According to rev-vdW-DF2//r2SCAN+rVV10, the reaction N(surface) + 3 HF(g) → 3 F(surface) + NH3(g) on β-Si₃N₄ (0001) facet capped with 6.0 F and 6.0 NH per nm² and further modified by swapping out single N atoms for 3 F each at a density of 2.0 swaps per nm² (1.50 nm² slab cell) (remark: not checked against measurements; a rebuilt layer, which a real surface needn't reach) has a mean ΔE_rxn from zero up to this coverage of -2.30 eV and a mean reaction energy between 1.3 nm⁻² and this coverage of -2.77 eV.
At the r2SCAN + T-matrix and Boltzmann transport level, Pt_{Si} in Si (neutral charge state, defect density 1×10²⁰ cm⁻³) (remark: this method missed its lab check; rough, as its electronic state depends on the k-points; rough, as an atom is too loosely held to be harmonic) shows a κ_ph at 300 K for a 20 nm phonon-boundary scattering length of 11.7 W/m·K, a κ_ph at 300 K for a 100 nm phonon-boundary scattering length of 19.5 W/m·K and a κ_ph at 300 K for a 1000 nm phonon-boundary scattering length of 24.1 W/m·K.
According to r2SCAN (VASP), platinum replacing gold at the intrinsic stacking fault on the (111) plane in Au in Fm3̄m, #225 has a QTAIM charge of Pt in the site adjacent to the fault plane of -0.1 e, a minimum Pt–Au separation for the site nearest the fault plane of 2.894 angstrom, an off-center displacement of Pt at the site closest to the fault plane of 0.01 angstrom, a Bader charge of Pt far from the fault of -0.1 e, a minimum Pt–Au distance far from the fault plane of 2.890 angstrom and an off-center displacement of Pt far from the fault of 0.00 angstrom.
According to r2SCAN ΔSCF on HSE06 geometries, an N atom (bonded to 3 Si at 1.74 to 1.82 Å; 1.8 Å from the defect's centre; 1.8 Å into the amorphous Si3N4 from the interface at the N face (000-1) of Al0.25Ga0.75N) at a Si dangling bond (backed by three N) (charge 0; spin moment 1 μB; 1.0 Å into the amorphous Si3N4 from the interface at the N face (000-1) of Al0.25Ga0.75N) in a stack of Si₃N₄ on the polar planes of Al₀.₂₅Ga₀.₇₅N (remark: atoms' shifts narrowly missed their lab check; one small model of the interface; the mean of any spin-split line; includes this model's interface dipole) has a N 1s CLS vs. the mean BE in the defect-free Al₀.₂₅Ga₀.₇₅N interior of 0.44 eV.
At the BEEF-vdW on rescaled rev-vdW-DF2 geometries level, substitutional Ge at the Si site 1.6 Å below the Ni/Si-terminated NiSi(010) surface (cell edges b₀ < a₀ < c₀) (remark: the same calculation in rev-vdW-DF2 missed its lab check on pure metals) shows a substitutional formation energy E_form (Ge supplied by solid germanium, Si removed to solid silicon) of 0.59 eV and a seg. energy (ref. like site at depth 5.0 Å, negative favors this site) of 0.06 eV.
According to LAK with a full core hole on r2SCAN geometries, an O atom (neighbours Ga at 1.86 Å (which has 3 O), Zn at 1.87 Å (4 O), In at 2.06 Å (6 O); 2.84 Å from the defect) at an O vacancy (charge 0; the missing O was bonded to 1 In, 1 Ga and 1 Zn; nearest metals Ga at 1.4 Å, Zn at 1.8 Å, In at 2.2 Å, Zn at 3.0 Å and In at 3.5 Å) in low-density amorphous InGaZnO₄ (5.24 g/cm³) (smeared by 1 eV, energy axis anchored to the peak position measured for ZnO) (remark: not checked against measurements; a learned potential made the glass) has an absolute height of the 1st of 2 peaks in the oxygen K-edge absorption spectrum of 1.07 Mb and an O K-edge absorption cross section at the 2nd of 2 peaks of 0.79 Mb.
According to B2GP-PLYP-D3(BJ)//ωB97X-D3(BJ), gaseous AlCl2(NSi2H6) (name: dichloro(disilylamido)aluminium) has an ionization energy without geometry relaxation of 10.17 eV.
According to HSE06-D3(BJ)//r2SCAN+rVV10, the etch step (*O)2SiF2 + PF3(g) → (*O)SiF3 + *OPF2 (PF3 breaking the Si-O back bond; once the site has reacted with 1 HF) on OH-terminated amorphous SiO₂ (4.1 OH nm⁻²) (Si site with initial bond lengths Si-F 1.57, 1.58 Å and Si-O 1.60, 1.61 Å, breaking the 1.61 Å bond, 1.45 nm² cell) (remark: one patch of a glass that a learned potential made; one site of one small amorphous model; the surface is metastable, as it has a lower form) has a theoretical band gap of the thin slab before the reaction step, including surface states of 7.42 eV, a highest occupied orbital energy of the initial slab on the absolute vacuum scale of -8.96 eV, a vacuum-referenced lowest unoccupied eigenvalue of the slab prior to the step of -1.54 eV, a theoretical thin-slab band gap including surface states at the transition state of 5.71 eV and a theoretical band gap of the thin slab with adsorbed products, including surface states of 6.44 eV.